Ba2Zn2SiPb in P-6m2, +1.5% [1-100]/[11-20] shear strain | PET-OMat-S (machine-learned potential) | energy relative to the unstrained cell 0.435 meV/atom | shear stress 0.312 GPa
Sr3Bi2Se6 in R-3m, uniaxial strain ε = -1.5% along [1-100] | rVV10 | energy relative to the unstrained cell 1.212 meV/atom | uniaxial stress, positive in tension -0.840 GPa
B2NP in Pmc21, +2.4% biaxial strain in the (001) plane | r²SCAN | energy relative to the unstrained cell 18.36 meV/atom | mean in-plane stress, positive in tension 13.76 GPa
CdHg2ZnTe4 in P-4m2, (110) biaxial strain, ε_∥ = +2%, ε_⊥ = 0 | Stillinger-Weber (force field) | energy relative to the unstrained cell 7.684 meV/atom | mean in-plane stress, positive in tension 1.846 GPa
Sc3As2S in Immm, (100) biaxial strain, ε_∥ = -3%, ε_⊥ = 0 | r²SCAN | energy relative to the unstrained cell 27.53 meV/atom | mean in-plane stress, positive in tension -8.059 GPa
InGa5Sb6 in R3, +1% biaxial strain in the (0001) plane | DFT-LDA | energy relative to the unstrained cell 2.146 meV/atom | mean in-plane stress, positive in tension 1.191 GPa
HfSe3 in P2_1/m, uniaxial strain ε = +1.5% along [010] | r²SCAN+D3(BJ) | energy relative to the unstrained cell 2.050 meV/atom | uniaxial stress, positive in tension 1.885 GPa
Sn3InO in Pm-3m, (001) plane strained biaxially by -2% | r²SCAN (remark: doubtful) | energy relative to the unstrained cell 6.822 meV/atom
Ga3AlN4 in Amm2, +3% strain along [001], no Poisson relaxation | r²SCAN | energy relative to the unstrained cell 8.549 meV/atom | uniaxial stress, positive in tension 8.424 GPa
Ge3Si in R3m, (0001) plane strained biaxially by -1% | DFT-LDA | energy relative to the unstrained cell 2.541 meV/atom | mean in-plane stress, positive in tension -1.894 GPa
BeMgZn2S4 in P-42m, (100) plane strained biaxially by -1% | r²SCAN | energy relative to the unstrained cell 1.192 meV/atom | mean in-plane stress, positive in tension -1.023 GPa
PbSnTe2 in R3m, +2.4% strain along [1-100], no Poisson relaxation | CHGNet 0.3.0 (machine-learned potential) | energy relative to the unstrained cell -0.310 meV/atom | uniaxial stress, positive in tension 0.244 GPa
B1 ZnO, +3.6% [110]/[001] shear strain | GGA-PBEsol | energy relative to the unstrained cell 3.338 meV/atom | shear stress 3.043 GPa
Zr3N2 in R-3m, +2.4% uniaxial strain along [1-100] | PET-MAD-S 1.6 (machine-learned potential) | energy relative to the unstrained cell 6.389 meV/atom | uniaxial stress, positive in tension 5.696 GPa
GaBP2 in P3m1, +2% strain along [1-100], no Poisson relaxation | r²SCAN | energy relative to the unstrained cell 4.176 meV/atom | uniaxial stress, positive in tension 4.250 GPa
InAlPAs in R3m, (0001) biaxial strain, ε_∥ = +1%, ε_⊥ = 0 | PET-MAD-S 1.6 (machine-learned potential) | energy relative to the unstrained cell 2.468 meV/atom | mean in-plane stress, positive in tension 1.582 GPa